First-principles data

We ran DFT-PBE on Ge2W (I4/mmm, No. 139) (at 3 GPa) and found that its mean atomic volume is 15.4 Å3/atom.